HSE06 on r2SCAN geometries predicts that interstitial copper (Cu_i) diffusion in hexagonal MoC (P-6m2) (remark: not checked against measurements; a hybrid on so coarse a k-mesh is unreliable in a metal) has a migration barrier (within the (001) plane) of 2.83 eV. DFT (r2SCAN) gives V_Ni-mediated Nb_Ni diffusion in orthorhombic NiSi (Pnma) (path: the lowest for long-range travel along one line) (remark: not checked against measurements) a migration barrier of 1.95 eV.